DFT results

Within r²SCAN, Sr2PdPtAs2 (strontium palladium platinum arsenide) [Pc, monoclinic] is found to have an E_f of -1.13 eV/atom.

Ni3Sb (nickel antimonide) [P6_3/mmc, hexagonal] was studied in r²SCAN, where its density equals 9.844 g cm⁻³, its nearest-neighbor distance averaged over all atoms equals 2.564 Å, its cell parameter a equals 5.231 Å, its lattice parameter c equals 4.240 Å and its average distance from Sb to its 12 nearest neighbors equals 2.621 Å.

Gd3Ag2Al intermetallic [P4/mmm, tetragonal] was studied in HSE06, where its calculated band-gap energy equals 0.00 eV.

K3Sc3Se2STe3 [Cm, monoclinic] (uniaxially strained by +1.6% along [100], zero transverse strain) was studied in r²SCAN, where its nearest-neighbor distance averaged over all atoms equals 2.898 Å, its d_min(Sc–first shell) equals 2.657 Å and its longest Sc–neighbour distance in the first coordination sphere equals 2.984 Å.